DFT results

DFT-PBE gives the niobium chromium silicide NbCr2Si6 (space group C222) a longest distance from Cr to its first shell of neighbours of 2.681 Å.